DFT (PBEsol) gives a UKF<sub>6</sub>(11-20) slab [R-3] (t<sub>film</sub> = 11.5 Å) an IP of 5.96 eV. PET-OMAD-S (machine-learned potential) gives Mg2YPd4Al [R-3m] a VRH shear modulus G of 29.77 GPa, a polycrystalline Young's modulus (Hill) of 81.31 GPa, an elastic modulus C<sub>11</sub> of 165.1 GPa, an elastic modulus C<sub>12</sub> of 81.56 GPa, an elastic modulus C<sub>13</sub> of 78.11 GPa and an elastic modulus C<sub>33</sub> of 118.0 GPa. mBEEF gives a Ga<sub>4</sub>YSr(100) slab [I-4m2] (t<sub>film</sub> = 8.4 Å) (remark: doubtful: it includes the strain energy of another functional's geometry) a surface energy of 0.99 J/m2. DFT (PBEsol) predicts that Sc substituting for Cu in CuC<sub>2</sub>N<sub>3</sub> [Cmcm] (dopant: Sc, 25%) has a computed maximum gap around the Fermi energy of 1.043 eV and a computed energy separation between the highest filled and lowest empty states of 0.000 eV. DD-RSH-CAM predicts that PbCdS<sub>2</sub> [C2/m] has a computed E<sub>gap</sub> of 1.31 eV. HISS predicts that a ReO3-type ZrCaF<sub>6</sub>(001) slab (t<sub>film</sub> = 4.3 Å) has a conduction band minimum below the vacuum level of 2.11 eV. PBEsol+DMFT predicts that a neutral Mg vacancy (site 2 of 2) in Mg7TiH16 [Fm-3m] (24-atom cell) has a highest long-lived on-site d-electron moment in the paramagnetic (PM) phase of 0.911 μB and a largest equal-time local magnetic moment of any d shell of 1.633 μB. DFT-LDA gives monoclinic PbN3Br [P2_1/m] (remark: doubtful: it includes the strain energy of another functional's geometry) a formation enthalpy of -0.25 eV atom⁻¹. r2SCAN meta-GGA predicts that a neutral Pt-on-Pd antisite (next to 2 Fe, 6 Ni, 2 Pd and 2 Pt) in FePtPd3Ni3 [P-4m2] (32-atom cell) has an electronic DOS in a window of about ±0.4 eV centered on the Fermi energy of 0.917 states/eV per atom, a DOS spin polarization near E<sub>F</sub> of -64.64 %, a cell spin magnetic moment of 28.29 μB and a maximum site-projected spin moment of 3.437 μB. r2SCAN meta-GGA gives Cu<sub>2</sub>Pt<sub>3</sub> [R-3m] a lattice parameter a of 2.723 Å and a cell length c of 32.64 Å. BEEF-vdW gives Ge substituting for Ga (4-fold site) in Ga<sub>3</sub>ZnAg<sub>4</sub>Ca<sub>2</sub> [C222] (sublattice concentration 1/9) (remark: doubtful: it includes the strain energy of another functional's geometry) a substitution energy of 0.29 eV. HSE06 hybrid DFT gives Ba2SrCaTe4 [P2/m] a lattice parameter a of 8.316 Å, a b-axis lattice constant of 4.802 Å, a cell length c of 8.325 Å and a β angle of the conventional unit cell of 109.4 deg. r2SCAN meta-GGA predicts that Ba<sub>2</sub>HgSbBi [Cmc2<sub>1</sub>] has a formation enthalpy of -0.96 eV atom⁻¹. DFT (PBEsol) predicts that AgCdY<sub>10</sub> [I4/mmm] has a bulk modulus of 46 GPa. HSE06 hybrid DFT predicts that a Pt<sub>6</sub>Y<sub>2</sub>Si(0001) slab [R-3m] (t<sub>film</sub> = 5.8 Å) has an electronic DOS in a window of about ±0.2 eV centered on the Fermi energy of 0.470 states/eV per atom. PET-MAD-S 1.6 (machine-learned potential) predicts that a neutral vacancy on the vanadium sublattice (site 2 of 7) in Pd<sub>3</sub>V<sub>13</sub> [Amm2] (32-site supercell, μ_V at the V-rich limit) has a ΔE<sub>f</sub> of 1.97 eV.